In3AuCo2Ni4 (Pm) by MACE-MPA-0 (machine-learned potential) → ΔE_f 0.1 eV atom⁻¹